Calculated properties

[LDA on PBEsol geometries] AlRu (space group #221), Ta randomly substituted for Al, 2.8 per 100 lattice sites, or 6% of the Al sites: N(EF) = 0.77 states/(eV atom)
[r2SCAN meta-GGA] OsSi (space group #221), freestanding [100]-oriented nanowire, 0.57 nm in diameter,, 6 atoms per repeat, as Os3Si3 (remark: magnetic here, unlike the bulk, perhaps spuriously; functionals differ widely on its moments; its moments gain little, and may vanish with more k-points): N(EF) = 0.512 states/(eV atom)
[PBEsol on rescaled r2SCAN geometries] Al3Ir (space group P63/mmc), free-standing 0.46 nm diameter [10-10] nanowire, 8 atoms per repeat, as Al6Ir2 (remark: partly reconstructed from the ideal cut): N(EF) = 0.861 states/(eV atom)
[PBEsol on rescaled r2SCAN geometries] MoP (space group #187), suspended (112̄0)-oriented film, 1.13 nm in thickness,, 7 atomic layers, with 5.6 N atoms/nm² adsorbed in an ordered layer on the top face (remark: functionals differ widely on its moments): DOS(EF) normalised by the number of atoms in the conductor = 0.709 states/(eV atom)
[RPBE on rescaled r2SCAN geometries] W₂N (space group #141), freestanding [110]-oriented nanowire, 0.48 nm in diameter,, 9 atoms per repeat, as W6N3 (remark: partly reconstructed from the ideal cut; functionals differ widely on its moments): N(EF) = 0.452 states/(eV atom)
[DFT (PBEsol)] NiSi (space group #62), Ti randomly substituted for Ni, 6.2 per 100 lattice sites, or 12% of the Ni sites (remark: a cell changed shape, which a film might not allow): N(EF) = 0.40 states/(eV atom)
[r2SCAN on PBEsol geometries] AlCo (space group #221), Al randomly substituted for Co, 11.8 per 100 lattice sites, or 24% of the Co sites, begun with parallel moments (remark: this functional tends to overestimate metals' moments): N(EF) = 0.32 states/(eV atom)
[DFT (PBEsol)] Cu (space group #225), Ar randomly substituted for Cu, 5.8 per 100 lattice sites (remark: the lattice partly rebuilt itself on relaxing; a cell changed shape, which a film might not allow): N(EF) = 0.30 states/(eV atom)
[RPBE on rescaled r2SCAN geometries] AlCu₃ (space group #59), freestanding [001]-oriented nanowire, 0.64 nm in diameter,, with the a axis shorter than b, 12 atoms per repeat, as Al3Cu9 (remark: partly reconstructed from the ideal cut): N(EF) = 0.589 states/(eV atom)
[LDA on PBEsol geometries] ZrSi₂ (space group #63), Cl randomly substituted for Si, 5.9 per 100 lattice sites, or 9% of the Si sites: N(EF) = 0.33 states/(eV atom)
[DFT (PBEsol)] Ru (space group #194), V randomly substituted for Ru, 3.1 per 100 lattice sites: N(EF) = 0.81 states/(eV atom)
[PBEsol + non-self-consistent spin-orbit coupling on rescaled r2SCAN geometries] HfAl₃ (space group #139), freestanding [100]-oriented nanowire, 1.05 nm in diameter,, D022 structure, 20 atoms per repeat, as Al15Hf5 (remark: partly reconstructed from the ideal cut): N(EF) = 0.594 states/(eV atom)
[r2SCAN on PBEsol geometries] a-W₅₄N₃₆O₁₀, melt-quenched (remark: a learned potential made the glass): electronic density of states at the Fermi energy = 0.38 states/(eV atom)
[RPBE on rescaled r2SCAN geometries] TiSi₂ (space group #63), freestanding [001]-oriented nanowire, 1.23 nm in diameter,, 30 atoms per repeat, as Ti10Si20: N(EF) = 0.478 states/(eV atom)
[RPBE on rescaled r2SCAN geometries] AlRh (space group #221), suspended (111)-oriented film, 0.43 nm in thickness,, 5 atomic layers, both faces Al-terminated: N(EF) = 0.400 states/(eV atom)
[PBEsol + non-self-consistent spin-orbit coupling on rescaled r2SCAN geometries] Re (space group #194), suspended (101̄1)-oriented film, 0.42 nm in thickness,, 4 atomic layers, both faces Re-terminated and cut 0.35 Å above the next layer: N(EF) = 1.03 states/(eV atom)
[r2SCAN meta-GGA] WC (space group P-6m2), free-standing 3.06 nm thick (11-20) film, 21 atomic layers (remark: magnetic here, unlike the bulk, perhaps spuriously; functionals differ widely on its moments): N(EF) = 0.165 states/(eV atom)
[r2SCAN on PBEsol geometries] W (space group #229), Ir randomly substituted for W, 3.0 per 100 lattice sites: N(EF) = 0.52 states/(eV atom)
[PBEsol + non-self-consistent spin-orbit coupling on rescaled r2SCAN geometries] PtAl2 (space group Fm-3m), free-standing 0.47 nm diameter [100] nanowire, 6 atoms per repeat, as Al4Pt2: Fermi-level density of states D(EF) after broadening (EF lying in the energy gap) = 0.434 states/(eV atom)
[PBEsol on rescaled r2SCAN geometries] NbAs (space group #109), suspended (112)-oriented film, 0.68 nm in thickness,, 6 atomic layers, unlike faces with the top one Nb-terminated, with 3.2 F atoms/nm² adsorbed in an ordered layer on the top face (remark: functionals differ widely on its moments): DOS(EF) normalised by the number of atoms in the conductor = 0.957 states/(eV atom)
[r2SCAN meta-GGA] TiN (space group #225), freestanding [111]-oriented nanowire, 1.26 nm in diameter,, 96 atoms per repeat, as Ti48N48 (remark: magnetic here, unlike the bulk, perhaps spuriously): N(EF) = 0.378 states/(eV atom)
[r2SCAN meta-GGA] HfN (space group #225), suspended (111)-oriented film, 0.39 nm in thickness,, 3 atomic layers, both faces Hf-terminated (remark: magnetic here, unlike the bulk, perhaps spuriously): N(EF) = 0.422 states/(eV atom)
[PBEsol + non-self-consistent spin-orbit coupling on rescaled r2SCAN geometries] Al3Zr (space group I4/mmm), free-standing 1.36 nm diameter [110] nanowire, D023 structure, 48 atoms per repeat, as Al36Zr12 (remark: functionals differ widely on its moments; its moments gain little, and may vanish with more k-points; run without spin, though it may be magnetic): N(EF) = 0.594 states/(eV atom)
[PBEsol on rescaled r2SCAN geometries] TiAl₃ (space group #139), freestanding [100]-oriented nanowire, 1.02 nm in diameter,, D022 structure, 20 atoms per repeat, as Al15Ti5 (remark: functionals differ widely on its moments): N(EF) = 0.726 states/(eV atom)
[r2SCAN meta-GGA] Pt₂Si (space group #139), suspended (001)-oriented film, 1.29 nm in thickness,, 9 atomic layers, both faces Si-terminated: N(EF) = 0.268 states/(eV atom)
[r2SCAN on PBEsol geometries] Ir (space group Fm-3m), randomly placed Hf atoms on Ir sites, 2.9 per 100 lattice sites: N(EF) = 0.83 states/(eV atom)
[PBEsol on rescaled r2SCAN geometries] AlOs (space group #221), freestanding [111]-oriented nanowire, 0.81 nm in diameter,, 20 atoms per repeat, as Al10Os10 (remark: partly reconstructed from the ideal cut; functionals differ widely on its moments): N(EF) = 0.749 states/(eV atom)
[DFT (PBEsol)] a-Co₃₅Ti₆₅, melt-quenched, begun with parallel moments (remark: a learned potential made the glass): electronic density of states at the Fermi energy = 1.1 states/(eV atom)
[r2SCAN meta-GGA] Al₃Os₂ (space group #139), suspended (110)-oriented film, 0.44 nm in thickness,, 2 atomic layers: N(EF) = 0.688 states/(eV atom)
[RPBE on rescaled r2SCAN geometries] TaC (space group #225), freestanding [100]-oriented nanowire, 0.76 nm in diameter,, 18 atoms per repeat, as Ta9C9: N(EF) = 0.257 states/(eV atom)
[LDA on PBEsol geometries] Al (space group #225), Zr randomly substituted for Al, 12.0 per 100 lattice sites: N(EF) = 0.47 states/(eV atom)
[LDA on PBEsol geometries] CoSi₂ (space group #225), S randomly substituted for Si, 2.9 per 100 lattice sites, or 4% of the Si sites: N(EF) = 0.31 states/(eV atom)